[transition-state theory on rev-vdW-DF2//r²SCAN+rVV10] otherwise clean Si(001)-2×1 with an in-plane strain of +3.0%, reaction GeH3* → GeH2* + H* (decomposition of an adsorbed fragment; the group's H moves to a surface Si atom that is two bonds from its site, and its Ge atom bonds to a surface Si atom that is bonded to its site) at the two atoms of one dimer (Si-GeH3 and Si-H), 2.51 nm² cell (remark: r2SCAN+rVV10 missed its lab check on barriers; a bare dimer is flat rather than buckled in some state; on this stretched face a flat dimer may be lower; the path was followed in a higher electronic state): log10 of the rate constant of crossing the barrier in s⁻¹ (400 °C) = 8.2, log10 of the rate constant of crossing the barrier in s⁻¹ (600 °C) = 9.1, log10 of the rate constant of crossing the barrier in s⁻¹ (800 °C) = 9.7, log10 of the rate constant of crossing the barrier in s⁻¹ (1000 °C) = 10.1
[transition-state theory on ωB97M-V//r²SCAN+rVV10 with a CCSD(T) cluster correction] α-cristobalite SiO2(101) with 4.9 Q3 silanols (single Si-OH) per nm², reaction O-H* + PO(OMe)3 → O-PO(OMe)2* + MeOH (first ligand exchange), 1.63 nm² cell (remark: r2SCAN+rVV10 missed its lab check on barriers): log10 of the rate constant of crossing the barrier in s⁻¹ (from the adsorbed state, 400 °C) = -3.7